{"formula": "HgZn3OTe3", "sg": "R3m", "xc": "r2SCAN+D3(BJ)-ATM", "volume [Å³/atom]": 25.4}
{"formula": "Na2Li2SrP2", "sg": "R-3m", "xc": "DFT-HSE06", "calculated band gap [eV]": 1.80}
{"formula": "ordered K0.5Rb0.5O", "sg": "Imm2, no. 44", "xc": "HSE06+BSE", "binding energy of the lowest direct exciton [eV]": 2.066}
{"formula": "Ta3Cr2", "sg": "I4/mmm, no. 139", "case": "lattice parameters set to Ta3Mo2 values", "xc": "DFT-HSE06", "calculated band gap [eV]": 0.00}
{"formula": "Ti3TaZn2", "sg": "P-3m1, no. 164", "xc": "WC", "volume [Å³/atom]": 15.6}
{"formula": "ordered In0.2Ga0.8P", "sg": "R3m, no. 160", "xc": "HSEsol", "volume [Å³/atom]": 20.9}
{"formula": "RbLiMg3O4", "sg": "Cm, no. 8", "xc": "BEEF-vdW", "formation energy [eV/atom]": -2.34}
{"formula": "BeZnTeSe", "sg": "Pmc2_1, no. 26", "xc": "r2SCAN+D3(BJ)-ATM", "hole mass (harmonic mean over directions) [m_e]": 0.410}